DFT results

compound; symmetry; method; remark; adsorption energy E_ads of H at the HSE06 level [eV]; adsorption energy E_ads of N at the HSE06 level [eV]; ΔΔE_ads(H − N) from HSE06 hybrid DFT [eV]
Zr6CN3(01-12) slab; R3; the study of adsorption in HSE06 (starting from r2SCAN's structures); on one of two sides that nearly tie; -1.31; -2.32; 1.01